Computed values

With ωB97M-V//ωB97X-D3(BJ), we obtain for the gas-phase dissociation Bi(OMe)3⁻ → Bi(OMe)2 + OCH3⁻ (remark: not checked against measurements) an E_diss at 0 K of 2.00 eV.